formula; case; method; remark; result
low-density amorphous structure of InGaZnO4 at 4.75 grams per cubic centimetre; "Zn atom (neighbours O at 1.87, 1.94, 2.00 and 2.11 Å; nearest metal Ga at 2.88 Å), defect-free, quenched sample 3"; LAK ΔSCF on r2SCAN geometries; "not checked against measurements; a learned potential made the glass"; core-electron binding energy shift ΔCEBE of Zn 2p from the Zn mean in the defect-free film -0.04 eV
SiO2(0001) (α-quartz, 9.7 geminal silanols/nm²); "surface O atom (bonded to H, and to F of the adsorbate; donating an H bond to O; 1.6 Å above the adsorbate-free surface's top heavy atom) beside reacted F2 (split into FHO (with OH from the slab, with no bond to the surface) and F (on Si)), coverage 0.70 per nm²"; r2SCAN on r2SCAN+rVV10 geometries; other products may be lower; ground-state Bader charge of O -0.48 e